We ran HSE on a sheet of Sn2S3 (tin sulfide) and found that its lattice constant a is 3.699 Å, its lattice constant b is 10.66 Å and its height between the outermost atoms is 3.780 Å.

When Zr4WZn3 intermetallic [P4/mmm, tetragonal] is calculated with r²SCAN, the lattice constant a is 3.366 Å and the lattice constant c is 13.14 Å.

When Pd_{Ti} in TiS2 (titanium sulfide) [I41/amd, tetragonal] (1-in-8 replacement) is calculated with r²SCAN, the lattice constant a is 6.947 Å, the lattice constant c is 9.779 Å, the mean distance from the doped site to its 6 nearest neighbours is 2.411 Å and the change in volume per atom is 0.090 %.

We ran GGA-PBEsol on As_{Ge} in C38-type AlMnGe (1-in-8 replacement) and found that its lattice constant a is 3.862 Å, its lattice constant c is 5.774 Å, its mean distance from the doped site to its 9 nearest neighbours is 2.609 Å and its change in volume per atom is -0.173 %.